Simulation summary

Crystal & Symmetry & Theory & Result & experiment \\
\hline
Ba4AgF10 & #166 & PBEsol+U & high-frequency dielectric constant 3.09; lattice contribution to the permittivity ε_latt 10.2; optical refractive index 1.76; optical birefringence 0.172; sub-bandgap reflectance 0.075; electronic polarizability αe 26.5 Å³ per formula unit & - \\
Gd(SO4)(OH) & #14 & r2SCAN and HSE06 & high-frequency dielectric constant 3.00; lattice contribution to the permittivity ε_latt 6.96; optical refractive index 1.73; optical birefringence 0.020; sub-bandgap reflectance 0.072; electronic polarizability αe 8.37 Å³ per formula unit & - \\
β-zinc tetraborate & - & DFT (r2SCAN) & high-frequency dielectric constant 3.13; lattice contribution to the permittivity ε_latt 4.80; optical refractive index 1.77; optical birefringence 0.028; sub-bandgap reflectance 0.077; electronic polarizability αe 8.98 Å³ per formula unit & - \\
Mg2CdTe3 & #9 & r2SCAN and r2SCAN+rVV10 & high-frequency dielectric constant 5.65; lattice contribution to the permittivity ε_latt 2.48; optical refractive index 2.38; optical birefringence 0.007; sub-bandgap reflectance 0.166; electronic polarizability αe 29.4 Å³ per formula unit & - \\
Ba6Mg7F26 & #71 & hybrid DFT (HSE06) & high-frequency dielectric constant 2.21; optical refractive index 1.49; optical birefringence 0.008; sub-bandgap reflectance 0.038; electronic polarizability αe 36.5 Å³ per formula unit & - \\
aluminum orthovanadate (AlVO4) & #186 & hybrid DFT (HSE06) & high-frequency dielectric constant 2.36; optical refractive index 1.54; optical birefringence 0.003; sub-bandgap reflectance 0.045; electronic polarizability αe 9.36 Å³ per formula unit & - \\
Li8N2Se & #109 & DFT (r2SCAN) & high-frequency dielectric constant 4.97; lattice contribution to the permittivity ε_latt 13.6; optical refractive index 2.23; optical birefringence 0.007; sub-bandgap reflectance 0.145; electronic polarizability αe 16.6 Å³ per formula unit & - \\
SrMgSF2 & P4mm & hybrid DFT (HSE06) & high-frequency dielectric constant 3.01; optical refractive index 1.73; optical birefringence 0.104; sub-bandgap reflectance 0.072; electronic polarizability αe 8.35 Å³ per formula unit & - \\
BaP10 & #36 & hybrid DFT (HSE06) & high-frequency dielectric constant 8.13; optical refractive index 2.85; optical birefringence 0.426; sub-bandgap reflectance 0.231; electronic polarizability αe 42.5 Å³ per formula unit & - \\
magnesium bromide (MgBr2) & #164 & r2SCAN and r2SCAN+rVV10 & high-frequency dielectric constant 3.22; lattice contribution to the permittivity ε_latt 2.71; optical refractive index 1.79; optical birefringence 0.082; sub-bandgap reflectance 0.081; electronic polarizability αe 8.07 Å³ per formula unit & - \\
Ag2MnF5 & #15 & hybrid DFT (HSE06) & high-frequency dielectric constant 2.76; optical refractive index 1.66; optical birefringence 0.080; sub-bandgap reflectance 0.062; electronic polarizability αe 9.78 Å³ per formula unit & - \\
Sr2MnHfO6 & #12 & r2SCAN+U and HSE06 & high-frequency dielectric constant 4.90; lattice contribution to the permittivity ε_latt 20.6; optical refractive index 2.21; optical birefringence 0.006; sub-bandgap reflectance 0.142; electronic polarizability αe 16.5 Å³ per formula unit & - \\
zinc silicate-I & - & DFT (r2SCAN) & high-frequency dielectric constant 2.97; lattice contribution to the permittivity ε_latt 3.90; optical refractive index 1.72; optical birefringence 0.030; sub-bandgap reflectance 0.071; electronic polarizability αe 8.23 Å³ per formula unit & refractive index = 1.691 (willemite, at 589 nm), size of the birefringence = 0.02 (rhombohedral) \\
BaLa2S4 & #122 & hybrid DFT (HSE06) & high-frequency dielectric constant 6.26; optical refractive index 2.50; optical birefringence 0.026; sub-bandgap reflectance 0.184; electronic polarizability αe 27.0 Å³ per formula unit & - \\
CsNdCdTe3 & #63 & r2SCAN and r2SCAN+rVV10 & high-frequency dielectric constant 6.15; lattice contribution to the permittivity ε_latt 5.90; optical refractive index 2.48; optical birefringence 0.408; sub-bandgap reflectance 0.181; electronic polarizability αe 34.7 Å³ per formula unit & - \\
TiTaO4 & #14 & hybrid DFT (HSE06) & high-frequency dielectric constant 5.02; optical refractive index 2.24; optical birefringence 0.141; sub-bandgap reflectance 0.147; electronic polarizability αe 9.38 Å³ per formula unit & - \\
CoAsO4 & I41md & hybrid DFT (HSE06) & high-frequency dielectric constant 5.23; optical refractive index 2.29; optical birefringence 0.199; sub-bandgap reflectance 0.153; electronic polarizability αe 7.50 Å³ per formula unit & - \\
Ba5Al3F19 & I4/m & hybrid DFT (HSE06) & high-frequency dielectric constant 2.19; optical refractive index 1.48; optical birefringence 0.005; sub-bandgap reflectance 0.037; electronic polarizability αe 26.9 Å³ per formula unit & - \\
Ba3CuPtO6 & #15 & hybrid DFT (HSE06) & high-frequency dielectric constant 4.48; optical refractive index 2.12; optical birefringence 0.175; sub-bandgap reflectance 0.128; electronic polarizability αe 22.1 Å³ per formula unit & - \\
RbK2TbV2O8 & P-3m1 & hybrid DFT (HSE06) & high-frequency dielectric constant 3.05; optical refractive index 1.75; optical birefringence 0.008; sub-bandgap reflectance 0.074; electronic polarizability αe 22.7 Å³ per formula unit & - \\
GdTa7O19 & P-6c2 & hybrid DFT (HSE06) & high-frequency dielectric constant 4.68; optical refractive index 2.16; optical birefringence 0.058; sub-bandgap reflectance 0.135; electronic polarizability αe 43.9 Å³ per formula unit & - \\
trigonal K3ErV2O8 & - & DFT (r2SCAN) & high-frequency dielectric constant 3.16; optical refractive index 1.78; optical birefringence 0.009; sub-bandgap reflectance 0.079; electronic polarizability αe 22.5 Å³ per formula unit; largest ωLO among the polar modes 1011 1/cm & - \\
SrCuIrO6 & #5 & hybrid DFT (HSE06) & high-frequency dielectric constant 6.13; optical refractive index 2.48; optical birefringence 0.770; sub-bandgap reflectance 0.180; electronic polarizability αe 18.4 Å³ per formula unit & - \\
GaSe & C2/m & hybrid DFT (HSE06) & high-frequency dielectric constant 6.72; optical refractive index 2.59; optical birefringence 0.338; sub-bandgap reflectance 0.197; electronic polarizability αe 7.73 Å³ per formula unit & GaSe (phase not stated): electronic permittivity = 7.443 (high frequency), refractive index = 2.94 (at 589 nm), size of the birefringence = 0.376 (at 10600 nm) \\